DFT results

DFT (r2SCAN) gives the (Ga_Sn–H_i) defect complex in rutile tin dioxide (P42/mnm, #136) (in the q = 0 charge state) (remark: such values missed their lab check, which had only other elements) an initial-state Sn 3d BE shift vs. the perfect crystal (avg. of 2 atoms, 3.1 Å from defect center) of 0.28 eV, an initial-state Sn 3d core-level shift ΔE_B with respect to the perfect crystal for the atom at 3.3 Å from the defect centre of -0.09 eV and an initial-state Sn 3d core-level shift ΔE_B with respect to the perfect crystal for the atom at 3.9 Å from the defect centre of 0.09 eV.